Relaxed structures from a DFT study of Mg on In's site next to a vacancy of P in InP (F-43m)

They can include metastable forms, forms that only their symmetry keeps from distorting, and reference structures, such as a clean host or a free molecule. Many lattices were held, and may come from another functional. Learned potentials proposed many of the starting structures, and made any amorphous part.

A supercell with the defect (107 In, 1 Mg and 107 P atoms), relaxed in r2SCAN:
215
Lattice="0 0 17.7201 0 17.7203 0 -17.7203 0 0" pbc="T T T"
In -11.825 0.012 0.006
In -5.908 0.003 0.009
In -8.862 2.96 0
In -2.958 2.951 0
In -5.908 5.899 0.002
In -8.857 8.848 0.001
In -14.762 8.863 -0.002
In -2.951 8.855 0.003
In -17.716 11.817 0
In -11.818 11.818 0.009
In -5.897 11.806 0.002
In -14.769 14.767 0.003
In -8.857 14.763 0.014
In -2.938 14.763 0.001
P -16.252 1.485 1.471
P -10.336 1.48 1.477
P -4.432 1.477 1.485
P -13.293 4.439 1.474
P -7.384 4.428 1.484
P -1.481 4.431 1.474
P -16.244 7.387 1.474
P -10.339 7.384 1.489
P -4.431 7.379 1.477
P -13.29 10.339 1.484
P -7.379 10.328 1.475
P -1.473 10.337 1.476
P -16.242 13.291 1.483
P -10.337 13.288 1.484
P -4.421 13.289 1.475
P -13.293 16.245 1.479
P -7.383 16.245 1.482
P -1.475 16.244 1.49
In -14.78 0.001 2.946
In -11.814 2.96 2.948
In -8.862 11.802 2.95
In -5.9 14.768 2.949
In -5.913 2.949 2.965
In -0.009 2.957 2.958
In -14.77 5.913 2.955
In -8.863 5.896 2.967
In -2.954 5.905 2.956
In -17.718 8.862 2.958
In -11.813 8.871 2.969
In -5.904 8.852 2.96
In -14.764 11.819 2.963
In -2.946 11.812 2.957
In -17.709 14.768 2.969
In -11.81 14.777 2.959
In -8.873 17.715 2.958
In -2.964 17.718 2.968
P -13.305 1.49 4.411
P -7.394 1.47 4.436
P -1.488 1.48 4.437
P -16.25 4.438 4.43
P -10.336 4.412 4.449
P -4.434 4.429 4.434
P -13.292 7.391 4.436
P -7.383 7.376 4.439
P -1.478 7.384 4.431
P -16.241 10.341 4.436
P -4.425 10.333 4.433
P -13.285 13.299 4.435
P -7.371 13.276 4.411
P -1.473 13.291 4.438
P -10.341 16.246 4.443
P -10.343 10.359 4.453
P -16.223 16.239 4.451
P -4.45 16.245 4.451
In -11.84 0.023 5.9
In -0.001 0.001 5.901
In -8.876 2.913 5.94
In -2.973 2.948 5.919
In -14.773 2.958 5.906
In -11.814 5.909 5.905
In -5.916 5.887 5.92
In -0.006 5.91 5.913
In -14.762 8.873 5.917
In -8.864 8.86 5.904
In -2.951 8.855 5.914
In -17.707 11.822 5.917
In -5.905 11.81 5.904
In -11.808 11.857 5.942
In -8.843 14.744 5.888
In -14.722 14.781 5.944
In -2.952 14.769 5.909
In -5.946 17.714 5.937
P -10.345 1.421 7.429
P -16.251 1.479 7.377
P -4.452 1.465 7.397
P -13.293 4.437 7.376
P -7.4 4.411 7.395
P -1.488 4.429 7.385
P -16.241 7.389 7.386
P -10.336 7.383 7.384
P -4.435 7.375 7.386
P -7.384 10.338 7.382
P -1.473 10.341 7.386
P -13.28 10.357 7.394
P -16.226 13.304 7.392
P -4.433 13.29 7.382
P -10.342 13.359 7.424
P -7.453 16.248 7.418
P -1.475 16.244 7.384
P -13.234 16.25 7.43
In -8.891 11.807 8.831
In -5.901 14.802 8.829
In -14.756 0.019 8.853
In -2.952 -0.001 8.86
In -11.836 2.942 8.855
In -6.008 2.858 8.876
In -0.001 2.957 8.858
In -14.765 5.906 8.862
In -8.874 5.895 8.867
In -2.978 5.882 8.869
In -17.694 8.886 8.866
In -11.817 8.857 8.858
In -5.914 8.852 8.856
In -2.949 11.823 8.86
In -14.673 11.914 8.874
In -17.708 14.78 8.866
In -11.484 15.106 8.98
In -9.197 17.388 8.975
P -7.561 1.317 10.278
P -13.27 1.455 10.327
P -1.476 1.476 10.337
P -16.247 4.434 10.336
P -10.342 4.413 10.335
P -4.484 4.376 10.318
P -13.289 7.383 10.339
P -7.387 7.378 10.334
P -1.476 7.384 10.322
P -10.335 10.335 10.336
P -4.422 10.326 10.325
P -16.189 10.39 10.317
P -7.357 13.265 10.296
P -1.47 13.294 10.334
P -13.134 13.468 10.279
P -4.429 16.242 10.339
P -16.229 16.25 10.335
In -17.706 0.004 11.809
In -5.933 0.022 11.764
In -14.75 2.939 11.779
In -8.869 2.916 11.807
In -2.963 2.95 11.805
In -11.813 5.893 11.808
In -5.908 5.896 11.806
In -0.002 5.91 11.811
In -14.763 8.872 11.805
In -8.862 8.851 11.812
In -2.945 8.853 11.812
In -17.707 11.815 11.805
In -11.833 11.841 11.758
In -5.879 11.786 11.821
In -14.73 14.78 11.807
In -2.945 14.766 11.812
Mg -11.961 0.148 11.936
In -8.657 14.563 12.006
P -10.341 1.441 13.258
P -16.229 1.478 13.285
P -4.453 1.47 13.272
P -13.289 4.418 13.284
P -7.389 4.415 13.269
P -1.483 4.427 13.282
P -16.239 7.391 13.28
P -10.339 7.378 13.285
P -4.429 7.376 13.281
P -7.385 10.334 13.289
P -1.468 10.338 13.28
P -13.282 10.363 13.27
P -16.227 13.296 13.268
P -10.377 13.283 13.314
P -4.427 13.291 13.29
P -13.254 16.25 13.26
P -1.471 16.246 13.283
P -7.376 16.283 13.317
In -2.959 0 14.748
In -11.79 2.935 14.744
In -11.817 8.866 14.746
In -14.747 17.7 14.746
In -8.901 0.032 14.791
In -17.714 2.95 14.755
In -5.914 2.954 14.761
In -14.762 5.904 14.753
In -8.863 5.892 14.755
In -2.951 5.904 14.766
In -17.716 8.861 14.763
In -5.902 8.852 14.764
In -14.77 11.819 14.76
In -8.855 11.794 14.787
In -2.943 11.81 14.764
In -17.707 14.767 14.751
In -11.844 14.808 14.79
In -5.886 14.761 14.789
P -13.29 1.48 16.231
P -7.38 1.478 16.249
P -1.484 1.477 16.233
P -16.244 4.434 16.234
P -10.343 4.43 16.241
P -4.433 4.426 16.239
P -13.291 7.392 16.231
P -7.384 7.373 16.235
P -1.474 7.384 16.241
P -16.24 10.339 16.241
P -10.347 10.33 16.25
P -4.423 10.332 16.238
P -13.292 13.286 16.246
P -7.381 13.287 16.249
P -1.466 13.292 16.234
P -16.242 16.245 16.241
P -10.336 16.243 16.267
P -4.422 16.251 16.252
In -0.006 0 17.716
In -14.764 2.957 17.711
In -17.718 5.904 17.718
In -11.817 5.915 17.716
